DFT results

Formula	Method	Remark	Index of refraction (n) for 1550 nm light
a-Sn–Se (13 at.% Sn and 87 at.% Se)	r²SCAN with HSE06's shift	a learned potential made the glass	2.703